Computed values

## La$_5$YN$_5$ [C2/m, no. 12]
DFT (r2SCAN) results
L*: 54
CIELAB red-green coordinate a*: -3
b* (CIELAB color): -7
CIE 1976 a,b chroma: 8